{"compound": "LiTi2S4 (lithium titanium sulfide)", "space_group": "#12", "system": "(20-1) surface", "method": "DFT (r2SCAN)", "surface energy [J/m²]": 0.41}
{"compound": "As4Te4(11-1)", "space_group": "#14", "method": "r²SCAN+rVV10", "surface energy [J/m²]": 0.22}
{"compound": "Ta4N5 (tantalum nitride)", "space_group": "#87", "system": "(001) surface", "method": "r²SCAN+rVV10", "surface energy [J/m²]": 1.84}
{"compound": "Mg3Au2Zn", "space_group": "Cmmm", "system": "(010) surface", "method": "DFT (r2SCAN)", "surface energy [J/m²]": 0.88}
{"compound": "Zn2Ge3O8(210)", "space_group": "#212", "method": "DFT (r2SCAN)", "surface energy [J/m²]": 1.17}
{"compound": "FeZrI6 (iron zirconium iodide)", "space_group": "#163", "system": "(11-24) surface", "method": "r²SCAN+rVV10", "surface energy [J/m²]": 0.23}
{"compound": "MgSeO4", "space_group": "Cmcm", "system": "(011) surface", "method": "DFT (r2SCAN)", "surface energy [J/m²]": 0.57}
{"compound": "Ag7CdCr8Hf8S32(110)", "space_group": "#42", "method": "DFT (r2SCAN)", "surface energy [J/m²]": 0.59}
{"compound": "Ag-Ga-Al compound Ag8GaAl2", "space_group": "#11", "system": "(011) surface", "method": "DFT (r2SCAN)", "surface energy [J/m²]": 0.98}
{"compound": "Sr2CuO3 (strontium copper oxide)", "space_group": "#71", "system": "(110) surface", "method": "r²SCAN+U+rVV10", "surface energy [J/m²]": 1.12}
{"compound": "Hf3AlC2 MAX phase(20-21)", "space_group": "#194", "method": "DFT (r2SCAN)", "surface energy [J/m²]": 2.21}
{"compound": "BaNiO2 (barium nickel oxide)", "space_group": "#63", "system": "(010) surface, spin polarization neglected", "method": "r²SCAN+U", "surface energy [J/m²]": 0.66}